DFT results

According to PET-MAD-S 1.6 (machine-learned potential), ZnCd₂SeTe₂ (No. 36) has a formation energy of -0.65 eV per atom.

At the HSE level, AgCuY₂ (No. 38) shows a formation energy of -0.26 eV per atom.

According to GGA-PBEsol, In₃Al₂GaP₅Bi (No. 8) has a formation energy of -0.22 eV per atom.

According to r²SCAN, AuBaGe₂ (No. 166) has a formation energy of -0.48 eV per atom.

At the LDA level, CaCs₂Br₂I₂ (No. 139) (remark: doubtful: it includes the strain energy of another functional's geometry) shows a formation energy of -2.07 eV per atom.

At the r²SCAN level, Ge₂SnS₂Se (No. 156) (remark: doubtful: it relaxed to a cell whose proportions differ from the given one's by over 8%) shows a formation energy of -0.25 eV per atom.

At the LAK level, VMg₂O₃ (No. 71) (remark: doubtful: it includes the strain energy of another functional's geometry) shows a formation energy of -2.79 eV per atom.

At the MACE-MPA-0 (machine-learned potential) level, In₂BaO₂ (No. 141) shows a formation energy of -1.22 eV per atom.

According to MACE-MPA-0 (machine-learned potential), YScGa2N4 (P4mm) has a formation energy of -0.86 eV per atom.

At the HSE level, VAgBeO₄ (No. 82) shows a formation energy of -2.11 eV per atom.

At the optB88-vdW level, Na₆TePo₂ (No. 71) shows a formation energy of -0.88 eV per atom.

At the AM05 level, BaCu2TiS3Se (P1) (remark: doubtful: it includes the strain energy of another functional's geometry) shows a formation energy of -1.04 eV per atom.

According to r²SCAN, ZnCuRhMg (No. 47) has a formation energy of -0.35 eV per atom.

According to GGA-PBEsol, ordered Ga₀.₆₂₅Al₀.₃₇₅As (No. 38) has a formation energy of -0.36 eV per atom.

At the optB88-vdW level, Cu₆ZrSc (No. 123) (remark: doubtful: it includes the strain energy of another functional's geometry) shows a formation energy of 0.00 eV per atom.

According to HSE, Al5P3Bi2 (R3m) has a formation energy of -0.33 eV per atom.